Computed values

Formula	Symmetry	Functional	Magnetic moment [μ_B/atom]
CuAl₃Se	R3̄m	DFT (r2SCAN)	0.00
CoSc(BO₃)₂	R3̄	DFT (r2SCAN)	0.00
BaB₂C₈	C2/c	hybrid DFT (HSE06)	0.00
rock-salt LaO	Fm-3m	r2SCAN+rVV10	0.00
K₂CN₂	C2/m	DFT (r2SCAN)	0.00
Sc₂ZrC₄	P4/mmm	DFT (r2SCAN)	0.00
HfW₂O₈	C2/c	r2SCAN+rVV10	0.00
CuBe	P4/nmm	DFT-PBEsol	0.00
PaFeCo₄	P6̄m2	OFR2	1.08
perovskite-type RbNbO₃	Amm2	DFT (r2SCAN)	0.00
ordered Cu₂SiSe₀.₅S₂.₅	P1	DFT (r2SCAN)	0.00
Cu₄Zn₃Ga	R3̄m	DFT (r2SCAN)	0.00